{"formula": "GaN(11-20) clean surface", "case": "reaction SiH4(g) → SiH3* + H* (dissociative adsorption; SiH3 goes to the N atom and H to the Ga atom) at two bonded surface atoms (bare Ga and bare N), A = 1.14 nm² per surface cell", "xc": "rev-vdW-DF2//r2SCAN+rVV10", "remark": "not checked against measurements", "precursor-state adsorption energy before reaction (negative = bound) [eV]": -0.54, "reaction energy relative to the separated reactants [eV]": -1.67}